{"formula": "ordered Ga0.25Al0.75N", "sg": "P-4m2", "case": "pressurized to 20 GPa", "xc": "PBEsol", "min. optical phonon freq. at Γ (imag. as negative) [1/cm]": 183.9, "mean clamped-ion dielectric constant": 4.712, "n_avg (long-wavelength limit, mean over directions)": 2.171, "extraordinary minus ordinary refractive index": 0.002}
{"formula": "NiTiTe4", "sg": "P2/m", "xc": "MACE-MPA-0 (machine-learned potential)", "min. optical phonon freq. at Γ (imag. as negative) [1/cm]": -90.65}
{"formula": "BaPbHf2O6", "sg": "P4/mmm", "case": "-3% biaxial strain in the (001) plane", "xc": "MACE-MPA-0 (machine-learned potential)", "min. optical phonon freq. at Γ (imag. as negative) [1/cm]": -70.55}
{"formula": "CaCl2", "sg": "Fm-3m", "xc": "PBE", "min. optical phonon freq. at Γ (imag. as negative) [1/cm]": 140.8}
{"formula": "AlScO3", "sg": "Cm", "xc": "PBEsol", "min. optical phonon freq. at Γ (imag. as negative) [1/cm]": 22.71, "mean clamped-ion dielectric constant": 4.062, "n_avg (long-wavelength limit, mean over directions)": 2.015}
{"formula": "ordered Sn0.5Ge0.25Si0.25", "sg": "P-4m2", "xc": "PET-OMat-S (machine-learned potential)", "min. optical phonon freq. at Γ (imag. as negative) [1/cm]": 55.42}
{"formula": "TaAs", "sg": "I4_1md", "case": "+1.6% isotropic strain within the (001) plane", "xc": "PET-OMat-S (machine-learned potential)", "min. optical phonon freq. at Γ (imag. as negative) [1/cm]": 120.5}
{"formula": "AgCu2Al", "sg": "P3m1", "xc": "PET-MAD-S 1.6 (machine-learned potential)", "min. optical phonon freq. at Γ (imag. as negative) [1/cm]": 42.33}
{"formula": "hexagonal CdSe", "xc": "PBEsol", "min. optical phonon freq. at Γ (imag. as negative) [1/cm]": 33.02}
{"formula": "Nb5Hf2N7", "sg": "C2/m", "xc": "PET-OMAD-S (machine-learned potential)", "min. optical phonon freq. at Γ (imag. as negative) [1/cm]": -206.8}
{"formula": "rock-salt BaS", "sg": "Fm-3m", "case": "+2% uniaxial strain along [001], other dimensions held", "xc": "PBEsol", "min. optical phonon freq. at Γ (imag. as negative) [1/cm]": 119.7, "mean clamped-ion dielectric constant": 4.948, "expt.": "unstrained BaS (rock-salt, Fm-3m): electronic permittivity = 4.5"}
{"formula": "3R-MoS2", "sg": "R3m", "case": "at 0.5 GPa", "xc": "PBE+D3(BJ)", "min. optical phonon freq. at Γ (imag. as negative) [1/cm]": 287.6}
{"formula": "PbCdTe2", "sg": "R3m", "xc": "SevenNet-l3i5 (machine-learned potential)", "min. optical phonon freq. at Γ (imag. as negative) [1/cm]": 12.88}
{"formula": "ordered GaSe0.75S0.25", "sg": "Pm", "xc": "SevenNet-l3i5+D3(BJ) (machine-learned potential)", "min. optical phonon freq. at Γ (imag. as negative) [1/cm]": 48.58}
{"formula": "Ba2TiSnO6", "sg": "Fm-3m", "case": "+2.4% biaxial strain in the (001) plane, other dimensions held", "xc": "PET-OMat-S (machine-learned potential)", "min. optical phonon freq. at Γ (imag. as negative) [1/cm]": 105.2}
{"formula": "AlIn2P2As", "sg": "P3m1", "xc": "GFN1-xTB (tight binding)", "min. optical phonon freq. at Γ (imag. as negative) [1/cm]": 24.39}